crystal, symmetry, method, result
CaMn2Si2, I4/mmm, r2SCAN, "Mn 3d orbital occupancy per atom 5.7; manganese 3d band centre (filled states only, Fermi level at zero) -3.09 eV; Si 3p orbital occupancy per atom 3.6; silicon 3p band centre (filled states only, Fermi level at zero) -3.06 eV"
LaCu2ScO2Se2, P4mm, r2SCAN, Sc 3d orbital occupancy per atom 1.2; occupied Sc 3d band centre relative to the VBM -4.53 eV; O 2p orbital occupancy per atom 4.8; occupied O 2p band centre relative to the VBM -4.34 eV; Se 4p orbital occupancy per atom 4.8; occupied Se 4p band centre relative to the VBM -3.68 eV
Li2CuPuCl8, P-1, r²SCAN+U+rVV10, Cu 3d orbital occupancy per atom 9.3; occupied Cu 3d band centre relative to the VBM -3.34 eV; Pu 6d orbital occupancy per atom 2.2; Pu 5f orbital occupancy per atom 4.9; occupied Pu 5f band centre relative to the VBM -1.08 eV; Cl 3p orbital occupancy per atom 5.4
YbNiAl, P-62m, r2SCAN, "Yb 5d orbital occupancy per atom 2.1; ytterbium 5d band centre (filled states only, Fermi level at zero) -2.74 eV; Yb 4f orbital occupancy per atom 13.6; ytterbium 4f band centre (filled states only, Fermi level at zero) -0.38 eV; Ni 3d orbital occupancy per atom 8.9; nickel 3d band centre (filled states only, Fermi level at zero) -1.90 eV"